We ran r2SCAN+rVV10 on a (111)-oriented actinium oxide surface (space group Ia3̄) and found that its VBM depth below vacuum is 4.41 eV.